CaZrGeO₅ [P1̄] by derived from the RPA on formation and cohesion (on PBEsol's orbitals) => E_form(RPA) normalised by the number of O atoms -4.70 eV
cubic SrZrO₃ by derived from the RPA on formation and cohesion (on PBEsol's orbitals) => E_form(RPA) normalised by the number of O atoms -5.80 eV
CaLa2ZrO6 [R3] by derived from the RPA on formation and cohesion (on PBEsol's orbitals) => E_form(RPA) normalised by the number of O atoms -5.88 eV